Computed values

[PET-OMat-S (machine-learned potential)] CrRu5 (space group Cmmm): lowest Γ-point phonon frequency excluding acoustic modes (imaginary reported as negative) = 84.05 cm-1
[rVV10] gamma-InSe (space group R3m), +1.12% shear strain between [1-100] and [11-20]: total energy per atom referenced to zero strain = 0.241 meV atom⁻¹, σ_shear = 0.225 GPa
[evGW@r²SCAN] tetragonal InHCl (space group I4/mmm), at 2 GPa: theoretical band gap = 4.66 eV
[PBEsol+D3] triclinic AgZn2I5 (space group P1): mean atomic volume = 31.5 Å^3/atom
[SevenNet-0 (machine-learned potential)] BaZn2GeGa (space group I4mm): mean atomic volume = 22.5 Å^3/atom
[r²SCAN+rVV10+SOC] tetragonal PbHg2ZnTe4 (space group P-4m2) (remark: doubtful: the gap is so narrow that the bands may be inverted): hole conductivity effective mass (directional harmonic mean) = 0.660 m_e
[HSE06] trigonal SnSi5C6 (space group P3m1), -2.4% biaxial strain in the (0001) plane: theoretical E_g^dir = 3.145 eV
[r2SCAN] RbICl2 (space group R-3m): highest Γ-point phonon frequency of the simulation cell = 263.3 cm-1
[LDA] Sn2SiC (space group P3m1), -1% uniaxial strain along [0001]: mean atomic volume = 20.2 Å^3/atom
[PBEsol] Ru3Zn (space group P-6m2): Debye temperature derived from elastic moduli = 499.3 K
[vdW-DF2] monoclinic ordered CuAlSe0.5S0.5Te (space group C2): hole conductivity effective mass (directional harmonic mean) = 0.307 m_e, highest Γ-point phonon frequency of the simulation cell = 336.7 cm-1, mixing energy relative to CuAlSTe and CuAlSeTe in the I212121 structure = -1.399 meV atom⁻¹
[HSE06] rhombohedral NaLuO2 (space group R3m): mean atomic volume = 13.7 Å^3/atom
[PBEsol] Hf2RhAu3 (space group P4mm), -0.5% uniaxial strain along [110] (remark: without LO-TO splitting): highest Γ-point phonon frequency = 170 cm-1
[LDA] CoNiGa2 (space group P4/mmm): density of states within about 0.2 eV of the Fermi energy = 0.703 states/eV per atom, mean Fermi velocity ⟨v_F⟩ = 3.598 10⁵ m/s, spin polarization near the Fermi level = -13.65 %, maximum site-projected spin moment = 0.448 μ_B
[MACE-MPA-0 (machine-learned potential)] tetragonal Ga5NAs4 (space group I-4): single-crystal elastic constant C44 = 43.68 GPa, Poisson's ratio (Voigt–Reuss–Hill average) = 0.281, calculated Vickers hardness (empirical relation) = 5.046 GPa, speed of sound (longitudinal, polycrystalline) = 4.551 km/s, S-wave velocity of the polycrystalline material = 2.512 km/s, Debye temperature derived from elastic moduli = 303.2 K
[OFR2] tetragonal ordered In0.4Ga0.2Al0.4N (space group I-4m2): theoretical E_g^dir = 1.012 eV
[r2SCAN] rhombohedral In3Se2SF3 (space group R32): density ρ = 5.910 g/cm^3, average nearest-neighbor distance = 2.376 Å, cell length a = 6.671 Å, c = 12.94 Å, mean bond length between the In site and its 3 nearest neighbours = 2.330 Å
[PBEsol] tetragonal PdAuIn2 (space group P4/mmm), at 15 GPa: mean atomic volume = 16.6 Å^3/atom
[BLYP] monoclinic ordered Mg0.6Zn0.4S0.6Se0.4 (space group Cm): mean atomic volume = 24.8 Å^3/atom
[HSE06] monoclinic LiCuGa2Se2S2 (space group C2): theoretical E_g^dir = 2.545 eV
[PBEsol] orthorhombic Ga2AlN3 (space group Cmc21): heat of formation = -0.88 eV/atom
[BLYP] FeAuF6 (space group R-3), -0.8% biaxial strain in the (10-10) plane: maximum site-projected spin moment = 3.765 μ_B
[HSE06] orthorhombic ordered In0.25Ga0.75Sb0.75As0.25 (space group Pmm2), +1.5% uniaxial strain along [100], other dimensions held: theoretical band gap = 0.22 eV
[PBEsol] trigonal CaNi2AgZn2 (space group P-3m1): mean atomic volume = 16.2 Å^3/atom